Compound	Space group	Case	Method	Remark	Result	experiment
Al4 Au4 La1 Sc2 Y1	C2/m	at the lattice parameters of LaYSc₂Au₄Ga₄	DFT-r2SCAN	without LO-TO splitting	highest-frequency Γ mode without LO–TO splitting 343 1/cm	-
Al1 Mn2 Si2	P3̄m1	-	DFT-PBEsol	not the ground state	calculated bandgap energy 0.00 eV	-
MoAs	P63/mmc	-	HISS	-	density of states N(E) averaged over approximately E_F ± 0.2 eV 0.293 states/eV per atom	-
Cd3 Hf2 In6 La1	C2/m	-	DFT-HSE06	-	density of states N(E) averaged over approximately E_F ± 0.4 eV 0.309 states/eV per atom	-
Hg1 S3 Se3 Zn5	P3m1	-	BEEF-vdW	-	ΔH_f -0.64 eV per atom	-
Pd2 Ti1	I4/mmm	ε = -3% along [001], all other strain components zero	SOGGA11	-	calculated bandgap energy 0.00 eV	-
Cd1 F6 Sn1	Fm3̄m	at a pressure of 16 GPa	DFT-HSE06	-	calculated minimum direct energy gap 6.103 eV	-
Co1 F3	R3̄c	-	PBEsol+DMFT	-	highest long-lived on-site d-electron moment in the paramagnetic (PM) phase 3.809 μ_B; maximum instantaneous local moment of a d shell 3.831 μ_B	-
N1 Si1 Ti1 W1	Pmm2	-	DFT-r2SCAN	-	ΔH_f -0.47 eV per atom	-
As2 Ge1 Hg2 P2 Sn1	C2	-	B1WC	-	cell volume per atom 24.7 Å³/atom	-
B5N2P2As	I-4m2	-	PET-OMat-S (machine-learned potential)	-	cell volume per atom 9.7 Å³/atom	-
Ag2 Sr1 Te2	P3̄m1	-	DFT-HSE06	-	lowest optical phonon frequency at Γ (imaginary shown as negative) 36.98 1/cm	-
ordered Hg₀.₂₅Cd₀.₇₅Te	Amm2	-	DFT-HSE06	-	cell volume per atom 35.3 Å³/atom	-
In1 Sb1 Sn1	P6₃mc	-1.2% [0001] uniaxial strain	mBEEF	-	cell volume per atom 29.2 Å³/atom	-
Ir2 Rh1	I4/mmm	-	r2SCAN+rVV10	-	cell volume per atom 13.9 Å³/atom	-
Pb1 S1 Se3 Zn3	P3m1	at the lattice parameters of CdZn₃SSe₃	DFT-HSE06	without LO-TO splitting	highest-frequency Γ mode without LO–TO splitting 327 1/cm	-
C2 Ge1 Ti3	P6₃/mmc	(0001)-plane biaxial strain: -0.8%	AM05	-	calculated bandgap energy 0.00 eV	unstrained C2 Ge1 Ti3 (MAX phase, P63/mmc): band gap = 0 eV (a metal, no gap)
O6 Ru1 Sr2 Zn1	I4/m	-	DFT-PBEsol	-	total magnetic moment per atom 0.20 Bohr magnetons per atom	-
Fe1 Si2	P4₂/mnm	-	DFT-PBEsol	-	lowest optical phonon frequency at Γ (imaginary shown as negative) 137.9 1/cm	-
KBC	P-6m2	-	DFT-PBEsol	-	lowest optical phonon frequency at Γ (imaginary shown as negative) 168.9 1/cm	-
Ag5 Sc1 Sr1	I4̄m2	-	PET-OMat-S (machine-learned potential)	-	Voigt–Reuss–Hill shear modulus 20.85 GPa; polycrystalline Young's modulus (Hill) 55.97 GPa; single-crystal elastic constant C11 95.17 GPa; single-crystal elastic constant C12 50.35 GPa; single-crystal elastic constant C13 33.25 GPa; single-crystal elastic constant C33 108.0 GPa	-
CuAu-ordered CuInS₂	P4̄m2	-	BEEF-vdW	-	lowest optical phonon frequency at Γ (imaginary shown as negative) 63.82 1/cm	-
Cd2 Hg1 Mg2 S5	I4̄m2	at a pressure of 1.5 GPa	r2SCAN+rVV10	-	cell volume per atom 23.6 Å³/atom	-
Cu1 Ta2 W1	Fm3̄m	-	AM05	-	calculated bandgap energy 0.00 eV	-
C1 N5 V6	Amm2	at the lattice parameters of Ta₆CN₅	DFT-PBEsol	-	electron-phonon coupling parameter 0.226; mean free path of electrons at 300 K 7.029 nm	-
HfPtSi	F-43m	at 7.5 GPa	PET-MAD-S 1.6+D3(BJ) (machine-learned potential)	-	direction-averaged lattice contribution to the thermal conductivity at 300 K 42.09 W m⁻¹ K⁻¹; isotopically pure lattice thermal conductivity κ_pure at 300 K, averaged over x, y and z 43.95 W m⁻¹ K⁻¹	-
Zn2SSe	P-4m2	+0.8% biaxial strain in the (001) plane	DFT-PBEsol	-	total energy per atom referenced to zero strain 0.698 meV/atom; avg. in-plane stress (+ = tension) 0.670 GPa	-
Ge1 Pt1 Si1	Imm2	-	LAK	-	ΔH_f 0.19 eV per atom	-
LuGaO3	R32	-	r2SCAN+D3(BJ)-ATM	-	CBM effective mass 0.34 m0	-
Au1 Pt3 Zn2	P4/mmm	-	HISS	-	density of states N(E) averaged over approximately E_F ± 0.4 eV 0.225 states/eV per atom	-
Hg1 Ni1	Pm3̄m	-2.25% biaxial strain in (001), no Poisson relaxation	DFT-r2SCAN	-	density of states N(E) averaged over approximately E_F ± 0.2 eV 0.556 states/eV per atom; mean Fermi speed 5.984 10⁵ m/s; total energy per atom referenced to zero strain 14.43 meV/atom; avg. in-plane stress (+ = tension) -7.383 GPa	-
Ag1 Ba2 Cu1 O3	Cm	-	DFT-PBEsol	-	incompressibility 49 GPa	-